SnS2, ultrathin sheet / PBE+D3(BJ) / average in-plane Young's modulus Y2D: 69.63 N/m
GeBi2SeTe3, sheet / MACE-MPA-0 (machine-learned potential) / average in-plane Young's modulus Y2D: 52.42 N/m
SnCuO2, ultrathin sheet / MACE-MPA-0 (machine-learned potential) / average in-plane Young's modulus Y2D: 46.64 N/m
SnSe2, ultrathin sheet / PET-OMat-S (machine-learned potential) / average in-plane Young's modulus Y2D: 51.62 N/m
MoSe2, sheet / DFT (PBE) / average in-plane Young's modulus Y2D: 103.6 N/m
GeSe, ultrathin sheet / DFT (PBE) / average in-plane Young's modulus Y2D: 59.49 N/m
WS2, ultrathin sheet / CHGNet 0.3.0 (machine-learned potential) / average in-plane Young's modulus Y2D: 74.85 N/m
TiSSe, ultrathin sheet / DFT (PBEsol) (remark: doubtful: the k-mesh, or the interpolation on it, may be too coarse) / average in-plane Young's modulus Y2D: 60.47 N/m
WSSe, ultrathin sheet / PET-OMat-S (machine-learned potential) / average in-plane Young's modulus Y2D: 116.9 N/m
PbBr2, ultrathin sheet / optB88-vdW / average in-plane Young's modulus Y2D: 14.20 N/m
ordered W0.5Mo0.5S2, ultrathin sheet / DFT (PBE) / average in-plane Young's modulus Y2D: 131.2 N/m
GaN, sheet / rSCAN / average in-plane Young's modulus Y2D: 115.4 N/m
ZrSSe, ultrathin sheet / PET-MAD-S 1.6 (machine-learned potential) / average in-plane Young's modulus Y2D: 70.15 N/m
WTe2, ultrathin sheet / MS2 / average in-plane Young's modulus Y2D: 97.93 N/m
GeSb2Se2Te2, ultrathin sheet / PET-OMAD-S (machine-learned potential) / average in-plane Young's modulus Y2D: 59.74 N/m
ZrSe2, ultrathin sheet / DFT-LDA / average in-plane Young's modulus Y2D: 65.35 N/m
ZrSnS4, ultrathin sheet / DFT (PBEsol) / average in-plane Young's modulus Y2D: 60.06 N/m
PdS2, ultrathin sheet / DFT (PBEsol) / average in-plane Young's modulus Y2D: 64.73 N/m
BaBi2Te4, ultrathin sheet / DFT (PBEsol) / average in-plane Young's modulus Y2D: 56.65 N/m
SnScSbSe4, ultrathin sheet / PET-OMAD-S (machine-learned potential) / average in-plane Young's modulus Y2D: 70.64 N/m
WO2, sheet / DFT (PBE) / average in-plane Young's modulus Y2D: 238.1 N/m
NiO, ultrathin sheet / rigid-ion Morse (force field) (remark: doubtful) / average in-plane Young's modulus Y2D: 114.7 N/m
MgCl2, ultrathin sheet / PET-MAD-S 1.6 (machine-learned potential) / average in-plane Young's modulus Y2D: 40.01 N/m
ordered NbS0.5Se1.5, ultrathin sheet / CHGNet 0.3.0 (machine-learned potential) / average in-plane Young's modulus Y2D: 33.13 N/m